DFT results

* CaNi2Al [P4/mmm, tetragonal]: SevenNet-l3i5 (machine-learned potential) bulk modulus 88 GPa
* HfCdGa2 [P4/mmm, tetragonal]: MACE-MPA-0 (machine-learned potential) bulk modulus 95 GPa
* InAsO4 [P21/c]: r2SCAN bulk modulus 197 GPa
* GaTaO4 [P1, triclinic]: SevenNet-l3i5 (machine-learned potential) bulk modulus 168 GPa
* PbBiAsO5 [P-1, triclinic]: SevenNet-0 (machine-learned potential) bulk modulus 25 GPa
* ZrTa2W8 [C2/m]: PBEsol bulk modulus 270 GPa
* CuAuBiSn2 [P3m1, trigonal]: LDA bulk modulus 77 GPa
* NiAg [Pmma, orthorhombic]: PBEsol bulk modulus 157 GPa
* Sc2Rh4ZnIn [R-3m, rhombohedral]: PET-OMat-S (machine-learned potential) bulk modulus 145 GPa
* TiNi4Zn2Ge [P4/mmm, tetragonal]: PBEsol bulk modulus 178 GPa
* Ta4AuC2P [P-6m2, hexagonal]: PET-MAD-S 1.6 (machine-learned potential) bulk modulus 207 GPa
* Zn2Hg3SSe4 [R3m, rhombohedral]: MACE-MPA-0 (machine-learned potential) bulk modulus 44 GPa
* Si7GeSn6 [Imm2]: MACE-MPA-0 (machine-learned potential) bulk modulus 64 GPa
* Ni2Se3 [R-3, rhombohedral]: PET-OMat-S (machine-learned potential) bulk modulus 70 GPa
* ZrNi7 [P-6m2, hexagonal], constrained to the NbNi7 lattice: PBEsol bulk modulus 236 GPa
* SrFeAl2 [P21/m, monoclinic]: r2SCAN bulk modulus 47 GPa
* Ni9ZnSn2 [P4/mmm, tetragonal]: SevenNet-0 (machine-learned potential) bulk modulus 183 GPa
* fcc Pt: PBEsol bulk modulus 293 GPa; vs experimental value: bulk modulus = 276.4 GPa (300 K, isothermal, reduced from shock-wave data)
* Hf3Rh5 [Pbam, orthorhombic]: r2SCAN bulk modulus 209 GPa
* Pt2Ni3 [I4/mmm, tetragonal]: PBEsol bulk modulus 247 GPa
* ZrPt3 [I4/mmm], on the lattice of ZrAl3: SevenNet-0 (machine-learned potential) bulk modulus 172 GPa
* AuLi8 [I4/mmm, tetragonal]: PET-MAD-S 1.6 (machine-learned potential) bulk modulus 21 GPa
* Ca2Au3Ga [R-3m, rhombohedral], constrained to the Ca2Pd3Ga lattice: HSE06 bulk modulus 121 GPa
* Co3Ru4Cu5 [P3m1]: r2SCAN bulk modulus 208 GPa
* KMg4Bi3 [P4/mmm, tetragonal]: PET-OMat-S (machine-learned potential) bulk modulus 20 GPa
* ordered Si0.5Ge0.5 [P-6m2, hexagonal]: MACE-MPA-0 (machine-learned potential) bulk modulus 82 GPa
* SrCdS2O8 [R-3, rhombohedral], constrained to the SrMgS2O8 lattice: SevenNet-l3i5 (machine-learned potential) bulk modulus 78 GPa
* Nb3Hf2Ta3C8 [P2/m, monoclinic]: MACE-MPA-0 (machine-learned potential) bulk modulus 336 GPa
* In3Se2S [P3m1, trigonal], at 3 GPa: rev-vdW-DF2 bulk modulus 47 GPa
* Ag5Ge [R32, rhombohedral]: r2SCAN bulk modulus 99 GPa
* Hf4AlC2Se [P-6m2, hexagonal]: PET-MAD-S 1.6 (machine-learned potential) bulk modulus 140 GPa
* NaLuTe2 [P3m1, trigonal], P3m1 ordering, 38% unlike pairs: PET-OMAD-S (machine-learned potential) bulk modulus 29 GPa